Re3Tc5OsGe in Pm
functional: a learned potential, Reuss's bound at 300 K, on a structure that the potential relaxed and DFT didn't
Reuss bulk modulus at 300 K from a machine-learning interatomic potential: 318.0 GPa

Hf2ZrO6 in P42/mnm
functional: a learned potential, Reuss's bound at 300 K, on a structure that the potential relaxed and DFT didn't
Reuss bulk modulus at 300 K from a machine-learning interatomic potential: 219.0 GPa